{"formula": "β-Si3N4(0001) with 6.0 NH2/nm² and 6.0 NH/nm²", "case": "band of the symmetric C-H stretch of CH2 bonded to C and Si (mixed with the symmetric C-H stretch of CH3 bonded to O; one mode per cell) at the reacting site after the step N-H* + Si(nPr)(OMe)3 → N-Si(nPr)(OMe)2* + MeOH, 1.5 nm² cell", "xc": "rev-vdW-DF2", "remark": "such values missed their lab check in r2SCAN+rVV10; the product may have lower forms", "harmonic wavenumber [cm-1]": 2901}
{"formula": "Ru(0001) with no preadsorbed species", "case": "band of the symmetric C-H stretch of CH3 bonded to In (2 modes per cell) at the reacting site after the step InMe3 → InMe2* + Me*, 1.0 nm² cell", "xc": "rev-vdW-DF2", "remark": "such values missed their lab check in r2SCAN+rVV10; the product may have lower forms", "harmonic wavenumber (intensity-weighted mean) [cm-1]": 2938}
{"formula": "α-cristobalite SiO2(101) slab bearing 4.9 single silanols (≡Si-OH) per square nanometer of surface", "case": "band of the O-H stretch of hydrogen-bonded OH bonded to Si (one mode per cell) at the reacting site after the step O-HfCl3* + MeOH → O-HfCl2(OMe)* + HCl (earlier: HfCl4 binds at O-H and loses Cl as HCl), 1.6 nm² cell", "xc": "PBEsol", "remark": "such values missed their lab check in r2SCAN+rVV10; the product may have lower forms", "harmonic wavenumber [cm-1]": 3159}
{"formula": "zinc-blende GaAs", "case": "vacancy–Si complex (Va_Ga–Si_Ga), charge 0, Cs symmetry, local vibrational mode: the highest of 3", "xc": "RPBE at r2SCAN's lattice", "remark": "the ground state's spin is unsure", "harmonic wavenumber (64-site cell, one k-point) [cm-1]": 378}